First-principles data

formula & space group & functional & result \\
\hline
Sc$_{3}$NbRu$_{4}$ & I4/mmm, tetragonal & DFT-r2SCAN & average volume of scandium atoms by Bader partitioning 9.8 Å^3; average volume of niobium atoms by Bader partitioning 13.8 Å^3; average volume of ruthenium atoms by Bader partitioning 21.4 Å^3 \\
La$_{2}$Pd$_{3}$ & Cmce, orthorhombic & DFT-r2SCAN & average volume of lanthanum atoms by Bader partitioning 22.5 Å^3; average volume of palladium atoms by Bader partitioning 22.8 Å^3 \\
Sr$_{3}$TeO$_{4}$I$_{2}$ & Amm2, orthorhombic & DFT-r2SCAN & average volume of strontium atoms by Bader partitioning 18.4 Å^3; average volume of tellurium atoms by Bader partitioning 19.9 Å^3; average volume of iodine atoms by Bader partitioning 47.8 Å^3; average volume of oxygen atoms by Bader partitioning 15.6 Å^3 \\
ScHfRu2 & P4/mmm & DFT-r2SCAN & average volume of scandium atoms by Bader partitioning 10.1 Å^3; average volume of hafnium atoms by Bader partitioning 12.8 Å^3; average volume of ruthenium atoms by Bader partitioning 21.7 Å^3 \\
HfZr$_{4}$TiSi$_{4}$ & P4/m, tetragonal & DFT-r2SCAN & average volume of hafnium atoms by Bader partitioning 17.7 Å^3; average volume of zirconium atoms by Bader partitioning 15.6 Å^3; average volume of titanium atoms by Bader partitioning 14.2 Å^3; average volume of silicon atoms by Bader partitioning 21.8 Å^3 \\
In$_{4}$GaBi$_{2}$ & Cmmm, orthorhombic & r²SCAN+rVV10 & average volume of indium atoms by Bader partitioning 25.7 Å^3; average volume of gallium atoms by Bader partitioning 21.6 Å^3; average volume of bismuth atoms by Bader partitioning 34.5 Å^3 \\
TaNbCrRu & F-43m, cubic & DFT-r2SCAN & average volume of tantalum atoms by Bader partitioning 14.8 Å^3; average volume of niobium atoms by Bader partitioning 13.8 Å^3; average volume of chromium atoms by Bader partitioning 13.0 Å^3; average volume of ruthenium atoms by Bader partitioning 19.3 Å^3 \\
Ca$_{3}$Rh$_{8}$B$_{6}$ & Fmmm, orthorhombic & DFT-r2SCAN & average volume of calcium atoms by Bader partitioning 12.7 Å^3; average volume of rhodium atoms by Bader partitioning 17.3 Å^3; average volume of boron atoms by Bader partitioning 8.6 Å^3 \\
Sc$_{11}$Zn$_{4}$In$_{9}$ & Cmmm, orthorhombic & DFT-r2SCAN & average volume of scandium atoms by Bader partitioning 13.2 Å^3; average volume of zinc atoms by Bader partitioning 22.3 Å^3; average volume of indium atoms by Bader partitioning 29.9 Å^3 \\
MgTaIrZn & F-43m & DFT-r2SCAN & average volume of magnesium atoms by Bader partitioning 5.0 Å^3; average volume of tantalum atoms by Bader partitioning 15.1 Å^3; average volume of iridium atoms by Bader partitioning 26.8 Å^3; average volume of zinc atoms by Bader partitioning 15.2 Å^3 \\
Hf$_{2}$Ni$_{9}$Sn & P4/mmm, tetragonal & DFT-r2SCAN & average volume of hafnium atoms by Bader partitioning 11.9 Å^3; average volume of nickel atoms by Bader partitioning 12.5 Å^3; average volume of tin atoms by Bader partitioning 14.8 Å^3 \\
BaLaBr$_{5}$ & C2/c, monoclinic & r²SCAN+rVV10 & average volume of barium atoms by Bader partitioning 27.9 Å^3; average volume of lanthanum atoms by Bader partitioning 20.9 Å^3; average volume of bromine atoms by Bader partitioning 34.6 Å^3 \\
Y$_{2}$ZnGa$_{8}$ & P4/mmm, tetragonal & DFT-r2SCAN & average volume of yttrium atoms by Bader partitioning 15.4 Å^3; average volume of zinc atoms by Bader partitioning 14.4 Å^3; average volume of gallium atoms by Bader partitioning 20.5 Å^3 \\
TiIrPtZn & I-4m2, tetragonal & DFT-r2SCAN & average volume of titanium atoms by Bader partitioning 8.7 Å^3; average volume of iridium atoms by Bader partitioning 19.2 Å^3; average volume of platinum atoms by Bader partitioning 19.0 Å^3; average volume of zinc atoms by Bader partitioning 10.6 Å^3 \\
barium platinate & C2/m & DFT-r2SCAN & average volume of barium atoms by Bader partitioning 23.8 Å^3; average volume of platinum atoms by Bader partitioning 13.0 Å^3; average volume of oxygen atoms by Bader partitioning 13.4 Å^3 \\
Ti$_{2}$VGa & Ama2, orthorhombic & DFT-r2SCAN & average volume of titanium atoms by Bader partitioning 12.7 Å^3; average volume of vanadium atoms by Bader partitioning 15.4 Å^3; average volume of gallium atoms by Bader partitioning 21.4 Å^3 \\